Calculated properties

| compound | space group | case | functional | computed band gap [eV] |
|---|---|---|---|---|
| Li2TiN2 | P-3m1, trigonal | - | DFT (LDA) | 0.8 |
| Ru4CuAl5 | - | (110) film, about 9 Å thick ({310} on the underlying cubic axes), with Pt for the outermost Ru | hybrid DFT (HSE06) | 0.0 |
| MgAgZn2 (100) surface | I-4m2, tetragonal | t_film = 6.1 Å | hybrid DFT (HSE06) | 0.0 |
| CdZnGe2O6 | C2/c, monoclinic | - | hybrid DFT (HSE06) | 3.9 |
| Zr4SnC2Se | P-6m2 | - | HSE03 | 0.0 |
| VIr5 | Cmmm | - | DFT-PBEsol | 0.0 |
| SrCuZn2Ga | Imm2, orthorhombic | - | DFT (r2SCAN) | 0.0 |
| La6Pt4NiAuIn6 | P-62m, hexagonal | - | hybrid DFT (HSE06) | 0.0 |
| Al9Ni4Pt2 | R3 | - | hybrid DFT (HSE06) | 0.0 |
| RaCa2As2 | P-3m1, trigonal | - | hybrid DFT (HSE06) | 2.1 |
| WPd4 | - | film with its surfaces parallel to the (001) planes, thickness ~8 Å, Ni replacing the outermost Pd atoms | DFT-PBEsol | 0.0 |
| Cs2KMoBrCl5 | I4mm, tetragonal | - | DD-r2SCANH | 5.7 |
| Ta5Te2 | I4/mmm, tetragonal | 2D slab, 2 ML | HSE06+D3(BJ) | 0.0 |
| magnesium sesquicarbide (Mg2C3) | Pnnm, orthorhombic | (001) facet, t_film = 7.4 Å | HISS | 2.1 |
| Zr2TiAu (110) surface | P4/mmm, tetragonal | t_film = 6.6 Å | hybrid DFT (HSE06) | 0.0 |
| Hf3Rh2PdGaAl2 (010) surface | Amm2, orthorhombic | t_film = 18.6 Å | hybrid DFT (HSE06) | 0.0 |
| Pd2Ni | I4/mmm, tetragonal | - | hybrid DFT (HSE06) | 0.0 |
| Sc2Hf2N3 | C2/m, monoclinic | - | hybrid DFT (HSE06) | 0.0 |
| ordered Ga0.2Al0.8N (001) surface | Immm, orthorhombic | t_film = 14.4 Å | DFT (r2SCAN) | 1.6 |
| Fe2NiAs | I4/mmm, tetragonal | - | hybrid DFT (HSE06) | 0.0 |
| TiGeN2O (010) surface | Cc, monoclinic | t_film = 12.0 Å | HISS | 3.8 |
| CoPd2Al3 | P4/mmm | (110) surface, 8.2 Å film | PBEsol+DMFT | 0.0 |
| Sc2SbTe | P63/mmc | (11-20) surface, 10.2 Å film | hybrid DFT (HSE06) | 0.0 |
| Cu2In2Te3S | C2, monoclinic | - | hybrid DFT (HSE06) | 1.0 |